double perovskite La2MnTiO6 by r²SCAN+U → highest magnetic moment on any atom 4.18 μ_B, saturation magnetisation μ_0M_s 0.00 T, energy of the lowest non-ferromagnetic order relative to the ferromagnetic state -3 meV per magnetic atom
Cs2Cu2SnSe4 (Ibam) by HSE → net spin moment 0.00 Bohr magnetons per atom